First-principles data

Hg3 S2 Se1(010) (No. 9), 6.3 Å thick / rMS-RPBEl / IP 5.36 eV
As1 Ba2 Hg1 Sb1(010) (No. 11), 4.7 Å thick / optB88-vdW / IP 3.82 eV